Calculated properties

r²SCAN run on orthorhombic Ba2CuZrN3 [Cmme, no. 67] finished: magnetic moment = 0.00 μB/atom
r²SCAN run on orthorhombic Cu2Mo2O5 [Pmm2, no. 25] finished: magnetic moment = 0.00 μB/atom
r2SCAN+rVV10 run on monoclinic NaCdInSb2 [P2/m, no. 10] finished: magnetic moment = 0.00 μB/atom
r²SCAN run on orthorhombic CaTiN2 [Pmmn, no. 59] finished: magnetic moment = 0.00 μB/atom
r2SCAN+rVV10 run on tetragonal Ta3Ir3Bi2 [P4/nmm, no. 129] finished: magnetic moment = 0.00 μB/atom
r2SCAN+U run on orthorhombic Mn3PdF8 [Cmmm, no. 65] finished: magnetic moment = 0.25 μB/atom
r2SCAN+U run on CaYNiFeO6 [Pc] finished: magnetic moment = 0.50 μB/atom
GGA-PBEsol run on orthorhombic TiGe [Pnma, no. 62] finished: magnetic moment = 0.00 μB/atom
r2SCAN+rVV10 run on CeScCdH7 [C2/m] finished: magnetic moment = 0.00 μB/atom
r2SCAN+rVV10 run on hexagonal scandium antimonide [P63/mmc, no. 194] finished: magnetic moment = 0.00 μB/atom
r²SCAN run on monoclinic HfZnSi2 [P2/m, no. 10] finished: magnetic moment = 0.00 μB/atom
r2SCAN+rVV10 run on Na11BiSn4O16 [P2] finished: magnetic moment = 0.00 μB/atom
r²SCAN run on RaMn2N2 [I4/mmm] finished: magnetic moment = 0.00 μB/atom
r2SCAN+rVV10 run on tetragonal Cd4MnTeSe4 [I-4, no. 82] (remark: the magnetic order is undecided) finished: magnetic moment = 0.50 μB/atom
r²SCAN run on LiSc2Cr3O6(CO3)2 [R-3] (remark: the magnetic order is undecided) finished: magnetic moment = 0.15 μB/atom
r2SCAN+rVV10 run on monoclinic AgSi3As5 [P21/c, no. 14] finished: magnetic moment = 0.00 μB/atom